DFT results

Crystal & Space group & Theory & Result \\
\hline
NbPSe & Immm & r²SCAN+rVV10 & integrated solar absorptance A$_{sol}$ of an optically flat surface 53 %; −Re(ε)/Im(ε) at a wavelength of 1064 nm 0.00; spectral reflectance at 1064 nm 47 %; daylight transmittance at a film thickness of 10 nm 25 %; reflectivity difference ΔR between polarisations at λ = 1064 nm 21 points; intermediate-to-maximum principal plasma frequency ratio 0.94 \\
Sn3Sb2Te3 & Pm-3m & r²SCAN & integrated solar absorptance A$_{sol}$ of an optically flat surface 23 %; −Re(ε)/Im(ε) at a wavelength of 633 nm 0.55; spectral reflectance at 633 nm 73 %; daylight transmittance at a film thickness of 10 nm 13 %; reflectivity difference ΔR between polarisations at λ = 633 nm 0 points; avg. imaginary dielectric constant from band-to-band transitions (800–2500 nm) 71.3 \\
AuInMg$_{2}$ & F-43m & r²SCAN & integrated solar absorptance A$_{sol}$ of an optically flat surface 25 %; −Re(ε)/Im(ε) at a wavelength of 633 nm 0.70; spectral reflectance at 633 nm 77 %; daylight transmittance at a film thickness of 10 nm 12 % \\
PdSn$_{2}$ & Fm-3m & r²SCAN & integrated solar absorptance A$_{sol}$ of an optically flat surface 33 %; −Re(ε)/Im(ε) at a wavelength of 633 nm 0.17; spectral reflectance at 633 nm 64 %; daylight transmittance at a film thickness of 10 nm 16 % \\